Task: estimate the DFT-PBEsol result for Ga2Al2N3P in R3m.
Answer: volume per atom 13 Å3/atom

Q: What does r2SCAN+D3(BJ) give for C5As4 in R3c (remark: doubtful: the cell is unstable against strain in DFT)?
A: The elastic constant C44 is 4.79 GPa and the ν (Hill average) is 0.270.